First-principles data

Formula; Space group; Theory; Result
RbBi(SCN)4; P21212; r²SCAN + spin-orbit coupling; "hole-band spin splitting 17 meV; k-linear spin-splitting coefficient of the valence band 0.12 eV Å; CB spin splitting 190 meV; conduction-band spin-splitting coefficient α 0.77 eV Å"
YSc2ZrAs4; P2/m; r²SCAN; "Y-site Vzz 0.53 ×10²¹ V/m²; yttrium electric field gradient (EFG) asymmetry parameter 0.08; Zr-site Vzz 0.92 ×10²¹ V/m²; zirconium electric field gradient (EFG) asymmetry parameter 0.92; unsigned quadrupole coupling constant (QCC) of Zr 3.91 MHz; highest NQR transition frequency for Zr 1.05 MHz"
MnCr2AsO8; Cmmm; r²SCAN+U; "Mn 3d electron count per atom (filled states) 4.8; occupied Mn 3d band center relative to the Fermi level -4.85 eV; Cr 3d electron count per atom (filled states) 4.0; occupied Cr 3d band center relative to the Fermi level -2.97 eV; As 4s electron count per atom (filled states) 0.6; occupied As 4s band center relative to the Fermi level -10.72 eV"
YFe2Ga2B; P4/mmm; r²SCAN; "imaginary part of the interband dielectric function at 3 eV 12; imaginary part of the interband dielectric function at 5 eV 10"
HfPd6Bi; P4/mmm; r²SCAN; heat of formation -0.55 eV per atom
TbRu2CP; Cmcm; r²SCAN; "Ru-site Vzz 5.09 ×10²¹ V/m²; ruthenium electric field gradient (EFG) asymmetry parameter 0.87; unsigned quadrupole coupling constant (QCC) of Ru 56.6 MHz; highest NQR transition frequency for Ru 15.3 MHz; C-site Vzz -2.84 ×10²¹ V/m²; carbon electric field gradient (EFG) asymmetry parameter 0.38"
Ag3Au4Sn2; P-1; r²SCAN; "Ag 4d contribution to N(EF) in states per eV per Ag atom 0.037; Au 5d contribution to N(EF) in states per eV per Au atom 0.060; Sn 5s contribution to N(EF) in states per eV per Sn atom 0.080; Sn 5p contribution to N(EF) in states per eV per Sn atom 0.36"
Cr6US8; R-3; r²SCAN; occupied S 3p band center relative to the Fermi level -4.23 eV
Nb4AuInC2; P-6m2; r²SCAN; "unscreened plasma energy of the conduction electrons 3.57 eV; lowest bare plasma energy over all polarisations 2.44 eV; lowest plasmon energy 17.09 eV; localized surface plasmon resonance quality factor −ε1/ε2 at 633 nm 0.04; solar energy absorption of an opaque layer 43 %; luminous transmittance of a 10 nm thick film 24 %"
CuRuF7; Imma; r²SCAN; "B/G ratio 1.53; longitudinal sound velocity vL 3.12 km s⁻¹; speed of sound (transverse waves) 1.84 km s⁻¹; average sound speed v_avg 2.04 km s⁻¹; characteristic Debye temperature Θ 248 K; minimal lattice thermal conductivity (k_min) 0.63 W/m·K"
Li3LaAs2; P-3m1; r²SCAN; effective mass of electrons 0.38 m₀
LiTlSrF6; P312; r²SCAN; "density of states effective mass for electrons 0.84 m₀; electron effective density of states (Nc) at 300 K 1.9e+19 cm^-3; effective hole mass 8.6 m₀; hole density-of-states effective mass 13 m₀; VB effective density of states at 300 K 1.1e+21 cm^-3; energy offset between the first and second valence bands 0.00 eV"
ordered Sc2Se0.5S2.5; C2/m; r²SCAN; "Bader volume averaged over Sc sites 10.3 Å³; Bader volume averaged over Se sites 27.7 Å³; Bader volume averaged over S sites 30.5 Å³"
SrNiCu2; R-3m; r²SCAN; "volume-specific absorption cross-section σ_abs/V of a small sphere in H₂O (400–700 nm) 20 μm²/μm³; volume-specific absorption cross-section σ_abs/V of a small sphere in H₂O (700–1350 nm) 7.1 μm²/μm³"
Ca5Ag3; P63/mcm; r²SCAN; "volume-specific absorption cross-section σ_abs/V of a small sphere in H₂O (400–700 nm) 58 μm²/μm³; volume-specific absorption cross-section σ_abs/V of a small sphere in H₂O (700–1350 nm) 3.7 μm²/μm³"
Lu5Si3B; P63/mcm; r²SCAN; "B 2p electron count per atom (filled states) 2.3; occupied B 2p band center relative to the Fermi level -1.66 eV"